First-principles data

Within rev-vdW-DF2, atomic H on the Mo(100) surface (1.3 H atoms/nm², most stable site) is found to have a largest displacement of a host atom of 0.41 Å and a strain energy of the host lattice of 0.07 eV. Within rev-vdW-DF2, the transition state for diffusion of O into the Al-terminated Al3Ta(110) surface (1.4 O atoms/nm², between its most stable site up to 2.15 Å deep and that 2.15 to 5 Å deep) is found to have a largest displacement of a host atom of 0.67 Å and a strain energy of the host lattice of 1.12 eV. the transition state for diffusion of H into the Si/Ti-terminated C54-TiSi2(131) surface (axes a < b < c, the most weakly bound atom of an adsorbed layer of 9.5 H atoms/nm² (7 per cell), with the others left on the surface, between its most stable site on the surface and that up to 2.15 Å deep) was studied in rev-vdW-DF2, where its largest displacement of a host atom (in the cell, from all its H atoms together) equals 0.73 Å and its strain energy of the host lattice (in the cell, from all its H atoms together) equals 1.13 eV. Within rev-vdW-DF2, the transition state for diffusion of N into the Ni/Si-terminated NiSi(010) surface (axes b < a < c, the most weakly bound atom of an adsorbed layer of 5.2 N atoms/nm² (3 per cell), with the others left on the surface, between its most stable site up to 2.15 Å deep and that 2.15 to 4.3 Å deep) is found to have a largest displacement of a host atom (in the cell, from all its N atoms together) of 0.79 Å and a strain energy of the host lattice (in the cell, from all its N atoms together) of 2.31 eV. the transition state for diffusion of F into the Al-terminated θ-CuAl2(001) surface (1.4 F atoms per nm², between the lowest-energy surface and subsurface (depth ≤ 2.15 Å) sites) was studied in rev-vdW-DF2, where its largest displacement of a host atom equals 0.81 Å and its strain energy of the host lattice equals 0.87 eV.